| formula | symmetry | lab value | functional | formation energy [eV/atom] |
|---|---|---|---|---|
| VTi$_{6}$O$_{12}$ | R$\bar{3}$, #148 | - | r²SCAN | -3.18 |
| GaCo$_{8}$Ge$_{7}$ | R3, #146 | - | r²SCAN | -0.06 |
| Y$_{3}$As$_{2}$Te | P$\bar{3}$m1, #164 | - | r2SCAN+rVV10 | -1.81 |
| TiTeSe | P3m1, #156 | - | r2SCAN+D4 | -1.08 |
| Bi$_{3}$Te$_{2}$Se$_{2}$ | C2/m, #12 | - | r2SCAN+rVV10 | -0.27 |
| Ag$_{2}$SrLi$_{2}$ | P4/mmm, #123 | - | GGA-PBEsol | -0.19 |
| Nb$_{3}$P | P4$_{2}$/n, #86 | - | r²SCAN | -0.73 |
| spinel Sc$_{2}$MgS$_{4}$ | - | - | r²SCAN | -2.06 |
| Al$_{8}$Fe$_{4}$Th | I4/mmm, #139 | - | r²SCAN | -0.35 |
| Cu$_{10}$LaBa | Pmmm, #47 | - | GGA-PBEsol | -0.04 |
| Cd$_{2}$HgTe$_{3}$ | Cc, #9 | - | r2SCAN+rVV10 | -0.39 |
| SmPdIn | P-62m | - | r²SCAN | -0.90 |
| delafossite CuLaO$_{2}$ | R$\bar{3}$m, #166 | - | r²SCAN | -2.50 |
| CoMn$_{8}$ | I4/mmm, #139 | - | r²SCAN | -0.04 |
| Ta$_{3}$B$_{4}$ | Immm, #71 | - | r²SCAN | -0.82 |
| ordered ZnSe$_{0.8}$S$_{0.2}$ | I$\bar{4}$, #82 | - | r2SCAN+rVV10 | -0.85 |
| Sn$_{2}$Al$_{2}$La$_{3}$ | Immm, #71 | - | r2SCAN+rVV10 | -0.77 |
| Cr$_{2}$Mo | Fd$\bar{3}$m, #227 | - | r2SCAN+rVV10 | 0.29 |
| Ca3Al2O6 | R-3c | Ca3Al2O6 (Pa-3): formation enthalpy -3561 kJ/mol (298 K) | HSE | -3.07 |
| MnVO4 | Cmcm | - | r2SCAN+U | -2.19 |
| Ti$_{3}$CBi | Pm$\bar{3}$m, #221 | - | r2SCAN+rVV10 | -0.47 |
| Bi2TeS2 | R3m | - | HSE06+D3 | -0.35 |
| Ag$_{2}$GeS$_{3}$ | Cmc2$_{1}$, #36 | formation enthalpy -198 kJ/mol, or -0.342 eV/atom (298 K, EMF) | r2SCAN+rVV10 | -0.28 |
| Pr$_{2}$Ca | I4/mmm, #139 | - | r²SCAN | 0.03 |